Computed values

Al4N3P in P3m1 by r²SCAN+SOC => density of states within about 0.4 eV of the Fermi level 0.038 states/eV per atom
TaNb2VP4 (tantalum niobium vanadium phosphide) in Cm by DFT-LDA (remark: doubtful: it includes the strain energy of another functional's geometry) => formation energy -1.04 eV/atom
MoGeC2 in P3m1 by r2SCAN meta-GGA => density of states within about 0.2 eV of the Fermi level 0.412 states/eV per atom
SrSi2 (strontium silicide) in P4_332, (001) slab, 8.1 Å thick layer by BLYP+D3(BJ) (remark: doubtful: it includes the strain energy of another functional's geometry) => surface energy 1.22 J/m2
ordered Ta0.5Nb0.5P in Pc by r2SCAN meta-GGA => energy of mixing from NbP and TaP in the I41md structure -1.637 meV/atom
Cd5Se4Te in Cm by GGA-PBE => calculated gap between filled and empty levels 0.027 eV
CdBaAsF in P4/nmm by PET-MAD-S 1.6 (machine-learned potential) => volume 23.5 Å³/atom
6R-TaSe2, 2D sheet, N = 4 layers by PBE+D3(BJ) => cleavage energy 0.67 J/m2
ordered Ge0.5Si2.5N4 in Pm, substitutional C impurity at the N site (CN) (site 5 of 8), 12.5% C doping by WC => net spin moment of the cell 1 μB, largest spin moment on one atom 0.224 μB
B4N3As in P3m1, substitutional C impurity at the N site (CN) (site 2 of 3), 16.7% C doping by r2SCAN meta-GGA => density of states within about 0.4 eV of the Fermi level 0.059 states/eV per atom
hexagonal NbSi2 by r2SCAN meta-GGA => density of states within about 0.2 eV of the Fermi level 0.363 states/eV per atom
Au-Sn compound AuSn2 in Pbca, substitutional In impurity at the Sn site (InSn) (site 1 of 2), 1-in-16 replacement by vdW-DF-cx => density of states within about 0.4 eV of the Fermi level 0.402 states/eV per atom